DFT-LDA gives polar orthorhombic (Pca21) HfO2 with La on 6.25% of the cation sites and compensating vacancies on 1.56% of the O sites ((001) film at -1% biaxial strain, one quasi-random Hf30La2O63 cell, single domain, axis 1 the long one and 3 along the polarization as counted from fluorite) (remark: not checked against measurements) a piezoelectric coefficient e33 of -1.31 C/m2, a piezoelectric coefficient e31 of -0.97 C/m2, a piezoelectric coefficient e32 of -1.40 C/m2, a piezoelectric coefficient e15 of -0.08 C/m2 and a piezoelectric coefficient e24 of 0.73 C/m2.
DFT (PBEsol) predicts that polar orthorhombic (Pca21) ZrO2 with B on 12.5% of the cation sites and compensating vacancies on 3.12% of the O sites (stress-free, one quasi-random Zr28B4O62 cell, single domain, axis 1 the long one and 3 along the polarization as counted from fluorite) (remark: not checked against measurements; the polar phase is strongly distorted) has a piezoelectric coefficient e33 of -0.76 C/m2, a piezoelectric coefficient e31 of -0.91 C/m2, a piezoelectric coefficient e32 of -0.65 C/m2, a piezoelectric coefficient e15 of -0.20 C/m2 and a piezoelectric coefficient e24 of 0.41 C/m2.
DFT (PBEsol) gives wurtzite AlN with Mg on 8.33% of the cation sites and Hf on 8.33% of the cation sites (stress-free, one quasi-random Al40Mg4Hf4N48 cell, single domain) (remark: not checked against measurements) a piezoelectric coefficient e33 of 1.99 C/m2, a piezoelectric coefficient e31 of -0.70 C/m2, a piezoelectric coefficient e15 of -0.33 C/m2 and an e31,f piezoelectric coefficient of a substrate-clamped film of -1.52 C/m2.
DFT-LDA predicts that wurtzite-structure AlN containing 16.7 at.% magnesium and 16.7 at.% silicon relative to total cations ((0001) layer biaxially strained by -2%, one quasi-random Al32Mg8Si8N48 structure, one polar domain) (remark: not checked against measurements) has a piezoelectric coefficient e33 of 1.22 C/m2, a piezoelectric coefficient e31 of -0.76 C/m2, a piezoelectric coefficient e15 of -0.51 C/m2 and an e31,f piezoelectric coefficient of a substrate-clamped film of -1.11 C/m2.